Simulation summary

We ran DFT (LDA) on Zr₂AgAl [P4/mmm] (+1.5% uniaxial strain along [110]) (remark: doubtful: the average over energy may be far from the value at the Fermi level itself, and can even change the other way) and found that its electronic density of states near the Fermi level (within about 0.2 eV) is 0.752 states/eV per atom.
When NiAgAl₄ [P4/mmm] is calculated with hybrid DFT (HSE06), the electronic density of states near the Fermi level (within about 0.2 eV) is 0.265 states/eV per atom.
When Sc₄HfAg [P4/mmm] is calculated with DFT (LDA), the electronic density of states near the Fermi level (within about 0.2 eV) is 1.604 states/eV per atom.
When TiIrCu₂ [P4/mmm] is calculated with DFT (PBEsol), the electronic density of states near the Fermi level (within about 0.2 eV) is 0.868 states/eV per atom, the mean magnitude of the group velocity on the Fermi surface is 2.664 10⁵ m/s, the shear modulus (VRH average) is 72.27 GPa, the Hill-averaged Young's modulus is 194.4 GPa, the C11 is 279.4 GPa and the C12 is 196.6 GPa.
We ran rev-vdW-DF2 on LaScPd₂ [P4/mmm] and found that its electronic density of states near the Fermi level (within about 0.2 eV) is 0.952 states/eV per atom and its mean magnitude of the group velocity on the Fermi surface is 4.164 10⁵ m/s.
We ran DFT (PBEsol) on Ti3Pd [Pm-3n] and found that its electronic density of states near the Fermi level (within about 0.2 eV) is 1.331 states/eV per atom, its shear modulus (VRH average) is 49.49 GPa, its Hill-averaged Young's modulus is 133.8 GPa, its C11 is 237.0 GPa, its C12 is 107.6 GPa and its C44 is 41.33 GPa.
When CrB-type YCo [Cmcm] is calculated with DFT (PBEsol), the electronic density of states near the Fermi level (within about 0.2 eV) is 0.963 states/eV per atom and the mean magnitude of the group velocity on the Fermi surface is 1.734 10⁵ m/s.
We ran DFT (PBEsol) on Hf₃GeC [Cmcm] (on the lattice of Hf3SiC) and found that its electronic density of states near the Fermi level (within about 0.2 eV) is 0.498 states/eV per atom.
When Mo₄AlSnC₂ [P6̄m2] is calculated with hybrid DFT (HSE06), the electronic density of states near the Fermi level (within about 0.2 eV) is 0.536 states/eV per atom.
We ran DFT (PBEsol) on Ga₂Si [C2/m] and found that its electronic density of states near the Fermi level (within about 0.2 eV) is 0.371 states/eV per atom, its directionally averaged bare plasma frequency is 11.43 eV and its ρ_0λ averaged over transport directions is 5.787 10⁻¹⁶ Ω m².
When PtB [P6₃/mmc] is calculated with r2SCAN+SOC, the electronic density of states near the Fermi level (within about 0.2 eV) is 0.437 states/eV per atom and the mean magnitude of the group velocity on the Fermi surface is 5.256 10⁵ m/s.
We ran vdW-DF on ordered W₀.₇₅Mo₀.₂₅ [P4/mmm] and found that its electronic density of states near the Fermi level (within about 0.2 eV) is 0.529 states/eV per atom and its mean magnitude of the group velocity on the Fermi surface is 5.967 10⁵ m/s.